Ca2Pt4InSi3 (P-4m2) | r2SCAN meta-GGA | shortest Pt–Si bond length 2.34 Å | shortest Pt–In bond length 2.63 Å | shortest Ca–Pt bond length 3.18 Å
ZnCm2TiO6 (P21/c) | r2SCAN meta-GGA | shortest Ti–O bond length 1.96 Å | shortest Zn–O bond length 2.09 Å | closest curium–oxygen separation 2.32 Å
CuMgF5 (P2_1/c, #14) | r2SCAN meta-GGA | shortest Cu–F bond length 1.84 Å | shortest Mg–F bond length 1.92 Å
La11Co4Ge6 (C2/m, #12) | r2SCAN meta-GGA | nearest-neighbour Co–Co distance 2.29 Å | shortest Co–Ge bond length 2.66 Å | shortest La–Co bond length 2.80 Å | shortest La–Ge bond length 3.12 Å
HoPdGe (Pmmn, #59) | r2SCAN meta-GGA | shortest Pd–Ge bond length 2.53 Å | shortest Ho–Pd bond length 2.92 Å | shortest Ho–Ge bond length 2.98 Å
Pd8SnGe2 (Immm, #71) | r2SCAN meta-GGA | shortest Pd–Ge bond length 2.53 Å | shortest Pd–Sn bond length 2.69 Å
CsLiAc2S4 (Cmcm, #63) | r2SCAN+rVV10 | shortest Li–S bond length 2.45 Å | shortest Ac–S bond length 2.92 Å | shortest Cs–S bond length 3.57 Å
Hf3AuGa3 (C2/m, #12) | r2SCAN meta-GGA | nearest-neighbour Ga–Ga distance 2.43 Å | shortest Au–Ga bond length 2.50 Å | shortest Hf–Ga bond length 2.77 Å
K2Li2HfSe4 (C2/m) | r2SCAN meta-GGA | shortest Li–Se bond length 2.47 Å | shortest Hf–Se bond length 2.69 Å | shortest K–Se bond length 3.34 Å
Zr2NiRhCu2In2 (P-4m2, #115) | r2SCAN meta-GGA | shortest Cu–In bond length 2.74 Å | shortest Ni–In bond length 2.74 Å | shortest Zr–Cu bond length 2.75 Å | shortest Zr–Ni bond length 2.75 Å | shortest Zr–Rh bond length 2.78 Å
YAgZn2 (Fm-3m, #225) | r2SCAN meta-GGA | shortest Ag–Zn bond length 2.87 Å | shortest Y–Zn bond length 2.87 Å
BaZnSnS4 (Fdd2) | r2SCAN+rVV10 | shortest Zn–S bond length 2.28 Å | shortest Sn–S bond length 2.37 Å | shortest Ba–S bond length 3.23 Å
K3Tb2ScS6 (C2/m, #12) | r2SCAN+rVV10 | shortest Sc–S bond length 2.64 Å | shortest Tb–S bond length 2.75 Å | shortest K–S bond length 3.12 Å
BiSb2 (P-3m1, #164) | r2SCAN+rVV10 | nearest-neighbour Sb–Sb distance 2.94 Å | shortest Bi–Sb bond length 2.99 Å
C4H18Cl6Hg3N2O2S2 (P-1, #2) | r2SCAN+rVV10 | shortest Hg–S bond length 2.43 Å
V3PdC (C2/m, #12) | r2SCAN meta-GGA | shortest V–C bond length 1.96 Å | shortest V–Pd bond length 2.68 Å
ZrAl7 (Fm-3m, #225) | r2SCAN meta-GGA | nearest-neighbour Al–Al distance 2.88 Å | shortest Zr–Al bond length 2.88 Å
YIr3Ge2 (P6/mmm, #191) | r2SCAN meta-GGA | shortest Ir–Ge bond length 2.49 Å | shortest Y–Ge bond length 3.22 Å
K4OF2 (Pbam, #55) | r2SCAN meta-GGA | shortest K–O bond length 2.54 Å | shortest K–F bond length 2.71 Å
Sr4Pd3Ga (Pmm2, #25) | r2SCAN meta-GGA | shortest Pd–Ga bond length 2.54 Å | nearest-neighbour Pd–Pd distance 2.80 Å | shortest Sr–Pd bond length 3.18 Å
Mg6Pd5Bi (Immm, #71) | r2SCAN meta-GGA | shortest Mg–Pd bond length 2.68 Å | shortest Mg–Bi bond length 2.96 Å
Ni6AlSi (P4/mmm) | r2SCAN meta-GGA | nearest-neighbour Ni–Ni distance 2.40 Å | shortest Ni–Si bond length 2.40 Å | shortest Ni–Al bond length 2.48 Å
CsCaHfF7 (Cmcm, #63) | r2SCAN meta-GGA | shortest Hf–F bond length 2.02 Å | shortest Ca–F bond length 2.26 Å | shortest Cs–F bond length 3.05 Å
MnPt2Zn8 (Immm, #71) | r2SCAN meta-GGA | shortest Mn–Zn bond length 2.59 Å | shortest Pt–Zn bond length 2.59 Å | nearest-neighbour Zn–Zn distance 2.61 Å